Calculated properties

We ran SevenNet-0 (machine-learned potential) on kesterite Ag2ZnSiS4 and found that its lowest ω_opt(Γ) (< 0 if imaginary) is 36.65 cm^-1.
When AgAuZnGeTe4 [I-4] is calculated with DFT-PBEsol, the lowest ω_opt(Γ) (< 0 if imaginary) is 23.62 cm^-1.